gas-phase dissociative electron attachment e⁻ + GeH3(OtBu) → GeH2(OtBu) + H⁻ by PBE0-D3(BJ)//ωB97X-D3(BJ) (remark: not checked against measurements) -> thermochemical reaction threshold ΔE(0 K) 2.76 eV
fcc Rh(111) roughened by a two-layer-high mound of about one monolayer of its own atoms, 100 Å² surface cell by LAK + Boltzmann transport (remark: the same calculation in r2SCAN missed its lab check) -> non-specularity 1 − p of electron scattering (0 if specular) 0.957, thickness-normalised excess resistivity Δρ·d for one surface of a thick film 4.96 μΩ cm nm
amorphous In_5Y_1O_x by r²SCAN (remark: a learned potential made the glass; not checked against measurements) -> fraction of Y atoms with coordination number 5 3 %, fraction of Y atoms with coordination number 6 28 %, fraction of Y atoms with coordination number 7 53 %, fraction of Y atoms with coordination number 8 15 %
surface reaction CuI* + Si* = Cu* + SiI* on the (111) facet of Cu by rev-vdW-DF2 (remark: this method puts whole depositions too far uphill) -> reaction energy E_rxn, non-interacting separate adsorbates 0.32 eV